Simulation summary

- reaction NiCp(NO)(g) + 2/3 Si3H8(g) → NiSi2(s) + CpH(g) + 13/6 H2(g) + NO(g): ωB97M(2) with measured sublimation enthalpies and rev-vdW-DF2's formation energy of the solid (remark: the same calculation in ωB97M-V missed its lab check) change in enthalpy on reaction, ΔH, at 298 K -0.38 eV